Computed values

HSE06 hybrid DFT predicts that a substitutional Ag impurity at the Nb site in B-niobium(V) oxide (space group C2/c, monoclinic) has a closest silver–oxygen distance, charge state -3 of 2.05 angstrom, an Ag off-site displacement, q = -3 of 0.11 angstrom, a closest silver–oxygen distance, charge state -4 of 2.21 angstrom and an Ag off-site displacement, q = -4 of 0.09 angstrom.